First-principles data

Within r2SCAN meta-GGA, Sc3RhPd2Al3 (P-62m, No. 189) is found to have a theoretical energy gap of 0.00 eV. Within r2SCAN meta-GGA, Cs2AgCdCl6 (I4/mmm) is found to have a theoretical energy gap of 0.10 eV. NiAlGe (I4/mmm, No. 139) was studied in r2SCAN meta-GGA, where its theoretical energy gap equals 0.00 eV. Cd3V2O8 (P-1, No. 2) was studied in HSE06 hybrid DFT, where its theoretical energy gap equals 4.07 eV. Within r2SCAN meta-GGA, K2NpF8 (I4/mmm) is found to have a theoretical energy gap of 0.90 eV. Within r2SCAN meta-GGA, NiPd2Cu (R-3m, No. 166) is found to have a theoretical energy gap of 0.00 eV. When ZnS2 (Pa-3) is measured, the band gap is 2.7 eV. Within r²SCAN+rVV10, ZnS2 (P-421m, No. 113) is found to have a theoretical energy gap of 1.88 eV. Within GGA-PBE, NaLiCoF4 (Cmcm, No. 63) is found to have a theoretical energy gap of 0.70 eV.